With mBEEF, we obtain for ScNiCuSn (space group F-43m) a theoretical band-gap energy of 0.0 eV.